Q: What does DFT (PBEsol) give for a substitutional Ir impurity at the Co site (IrCo) (site 2 of 3) in Co5Cu2Al7 (space group P4/mmm, #123) (with 20% iridium)?
A: The length of lattice vector a is 2.862 angstrom, the c lattice constant is 20.58 angstrom, the mean dopant-site bond length (CN = 8) is 2.566 angstrom and the relative change in volume per atom is 2.961 %.

Q: What does DFT-LDA give for a neutral Ga-site vacancy (VGa) (site 3 of 4) in La2AgGa10 (space group C2/m, #12) (calculated in a cell of 26 atoms)?
A: The DOS within ~0.4 eV of EF is 0.330 states/eV per atom.